Compound & Method & Shortest distance across [Å] & Interface dipole [eV] \\
\hline
cubic Pt (100)/cubic TlCl (110) stack, coincidence cell 3 & r²SCAN+rVV10 & 2.41 & 1.39 \\